the reaction CNC(CH2)NC* → CH2CNC* + CN* on Ru(0001) precovered with 3.9 N per nm², 1.02 nm² cell; optB88-vdW//rev-vdW-DF2 (remark: the same calculation in rev-vdW-DF2 missed its lab check on clean surfaces' barriers; the layer rearranges into a higher form than its reference, and a lower one may exist; the search may have missed a lower arrangement of the layer); reaction barrier measured from the adsorbed reactant: 1.09 eV; reverse barrier referenced to the products adsorbed separately: 0.91 eV; transition-state destabilisation relative to the clean surface, both energies referenced to the gas (positive = less stable): 1.16 eV
Si(CH3)2(a) → SiCH3(a) + CH3(a) on the cobalt (0001) surface; r2SCAN+rVV10//rev-vdW-DF2 (remark: the same calculation in rev-vdW-DF2 missed its lab check); reaction barrier measured from the adsorbed reactant: 0.66 eV
reaction Rh(cod)(Cp)* → Rh(cyclo[CH2CH2CHCHCH2CHCHCH])(Cp)* + H* on Rh(111) precovered with 10.2 H per nm², 1.57 nm² cell, cod: 1,5-cyclooctadiene; optB88-vdW//rev-vdW-DF2 (remark: the same calculation in rev-vdW-DF2 missed its lab check on clean surfaces' barriers); reaction barrier measured from the adsorbed reactant: 0.70 eV; transition-state destabilisation relative to the clean surface, both energies referenced to the gas (positive = less stable): 0.10 eV
reaction SiCl* → Cl* + Si* on Si/Ti-terminated C54-TiSi2(131) (axes a < b < c); optB88-vdW//rev-vdW-DF2 (remark: the same calculation in rev-vdW-DF2 missed its lab check; the saddle is mainly another motion than the bond's breaking); reaction barrier measured from the adsorbed reactant: 0.01 eV